{"formula": "wurtzite CdS", "sg": "P63mc", "expt.": "band gap 2.5 eV (298 K)", "xc": "MS2", "calculated band gap [eV]": 1.5}